Simulation summary

Al3Th (P63/mmc) by r²SCAN → volume-specific absorption cross-section σ_abs/V of a small sphere in H₂O (400–700 nm) 12 μm²/μm³, volume-specific absorption cross-section σ_abs/V of a small sphere in H₂O (700–1350 nm) 3.2 μm²/μm³
Cu3YBa2O6F (Pmmm) by r2SCAN+U → ΔHf -2.26 eV atom⁻¹
Mg2Ca5Ba (Immm) by r²SCAN → cell volume per atom 41.0 Å^3/atom
Sr2Zn5Sn3 (Ibam), 119Sn Mössbauer spectrum by r²SCAN → average isomer shift relative to CaSnO3 or SnO2 1.89 mm/s